DFT results

With LC-ωPBE+SOC, we obtain for HfTiN2S [I4mm] (-0.5% biaxial strain in the (001) plane) (remark: without LO-TO splitting) a highest optical phonon frequency at Γ of 718 cm⁻¹.
With DFT (r2SCAN), we obtain for ordered Mg0.25Hg0.75Te [P-43m, cubic] a lattice thermal conductivity at 300 K, averaged over x, y and z of 0.841 W/(m·K).